With r2SCAN, from the optical spectrum, we obtain for YTa2O6 (space group Pmc21) (wavelength: 633, thickness: 10) a plasma frequency of the Drude term of 1.78 eV.

Calculations on trigonal Zr₄C₃Br₂ (space group P3̄m1) with r2SCAN, from the optical spectrum yield a plasma frequency of the Drude term of 2.78 eV.

With r2SCAN, from the optical spectrum, we obtain for CuZnS2 (space group R3m) a plasma frequency of the Drude term of 2.22 eV.

Calculations on tetragonal Zn₂Pt₂K (space group I4/mmm) with r2SCAN, from the optical spectrum yield a plasma frequency of the Drude term of 5.00 eV.

Calculations on cubic Sn₂MgS₄ (space group Fd3̄m) with r2SCAN+rVV10, from the optical spectrum yield a plasma frequency of the Drude term of 3.30 eV.

Calculations on rhombohedral Pd₄Mg₄LiGeSb₃ (space group R3m) with r2SCAN+rVV10, from the optical spectrum yield a plasma frequency of the Drude term of 4.89 eV.

With r2SCAN, from the optical spectrum, we obtain for monoclinic NbPbSr₂O₆ (space group P2₁/c) (wavelength: 633, thickness: 10) a plasma frequency of the Drude term of 2.48 eV.

Calculations on Hf8C5 (space group R-3m) with r2SCAN, from the optical spectrum yield a plasma frequency of the Drude term of 2.41 eV.

Calculations on orthorhombic YCa₂Si₅ (space group Amm2) with r2SCAN+rVV10, from the optical spectrum yield a plasma frequency of the Drude term of 2.78 eV.

Calculations on cubic GaMgLi₂ (space group P4̄3m) with r2SCAN, from the optical spectrum yield a plasma frequency of the Drude term of 6.26 eV.

Calculations on tetragonal NbNF (space group P4/mmm) with r2SCAN, from the optical spectrum yield a plasma frequency of the Drude term of 6.07 eV.

Calculations on trigonal BSb₃N (space group P321) (wavelength: 633, thickness: 10) with r2SCAN, from the optical spectrum yield a plasma frequency of the Drude term of 1.40 eV.

Calculations on Mg4Pt4GeSb3 (space group P-43m) with r2SCAN+rVV10, from the optical spectrum yield a plasma frequency of the Drude term of 4.77 eV.

With r2SCAN, from the optical spectrum, we obtain for tetragonal Mg₂KSbP (space group P4/nmm) a plasma frequency of the Drude term of 4.62 eV.

Calculations on tetragonal GaPdNa₆K₂ (space group P4/nmm) with r2SCAN, from the optical spectrum yield a plasma frequency of the Drude term of 3.99 eV.

Calculations on tetragonal IrZr₂ (space group I4/mcm) with r2SCAN, from the optical spectrum yield a plasma frequency of the Drude term of 3.39 eV.